[r²SCAN] vanadium tungsten molybdenum telluride (V2WMoTe8) (space group P3m1, #156), neutral vacant Mo site, 48 atoms per supercell: largest spin moment on one atom = 1.254 μB
[PBEsol+SOC] neodymium yttrium sulfide (NdY3S6) (space group P2_1/m, #11): largest spin moment on one atom = 2.860 μB, largest orbital moment on one atom, in size = 1.782 μB
[r²SCAN] indium chromium oxide (InCrO3) (space group Pnma, #62), (001) facet, 10.3 Å thick film (remark: not the ground state): largest spin moment on one atom = 2.552 μB
[HSE06+D3(BJ)] VMoS2Se2 (space group P-6m2, #187), Sb-for-Mo substitution, 1 of 4 replaced: largest spin moment on one atom = 1.394 μB
[HLE16] Rb4IrO4 (space group I4/m), (100) surface, 16.3 Å film (remark: not the ground state): largest spin moment on one atom = 1.600 μB
[LDA] rubidium nickel chloride (Rb2NiCl5) (space group I4mm, #107), (100) facet, 10.5 Å thick film: largest spin moment on one atom = 0.644 μB
[HSE06] YbVO4 (space group I41/amd), (100) surface, 3.5 Å film: largest spin moment on one atom = 0.980 μB
[HSE12s] iron telluride (Fe2Te) (space group P-3m1, #164), isolated sheet, 2L: largest spin moment on one atom = 3.253 μB
[PBEsol] GdNbO4 (gadolinium niobate) (space group I4_1/a, #88), (001) facet, 11.0 Å thick film: largest spin moment on one atom = 6.872 μB
[HSE06] CuNb2O6, (100) film, about 11 Å thick (on the ordered crystal's own axes) (remark: not the ground state): largest spin moment on one atom = 0.762 μB
[r²SCAN] KNdS2 (space group R-3m): largest spin moment on one atom = 3.007 μB
[rVV10] AgNCO (space group P21/m), Re substituting for Ag, 1 in 8 (remark: doubtful: the result may have an error that comes from the set-up or the analysis): largest spin moment on one atom = 1.893 μB
[TASK] cesium manganese bismuth chloride (CsMnBiCl6) (space group P312, #149): largest spin moment on one atom = 4.635 μB
[N12] Ra2IrNiO6 (space group Fm-3m) (remark: doubtful: the moment doesn't fit the electron count, so bands are partly filled on this k-mesh): largest spin moment on one atom = 1.510 μB
[HISS] Cr3Ag3Rb6Se2Cl16 (space group P1, #1), pair arrangement: intermediate: largest spin moment on one atom = 2.999 μB
[r²SCAN] Ba2OFAt (space group C2/m, #12), La-for-Ba substitution (5-fold site), 1 of 12 replaced (remark: doubtful: the result may have an error that comes from the set-up or the analysis): largest spin moment on one atom = 0.058 μB